Compound & Symmetry & Case & Functional & Result \\
\hline
CoPdSi & P4/nmm, #129 & neutral silicon on the palladium site, 24-atom simulation cell & r²SCAN+rVV10 & DOS near E$_F$ (about ±0.4 eV) 0.588 states/eV per atom \\
CaMg$_5$Ga$_2$ (1 0 0) & Immm, #71 & 10.1 Å thick film & BEEF-vdW & calculated bandgap energy 0.00 eV \\
HfPtZn & Cmcm, #63 & - & vdW-DF-cx & DOS near E$_F$ (about ±0.2 eV) 0.414 states/eV per atom \\
Sr2Ir3PtGa4 & P-4m2 & Al substituting for Ga (site 1 of 3), 1 in 16 & GGA-PBEsol & substitutional energy -0.34 eV \\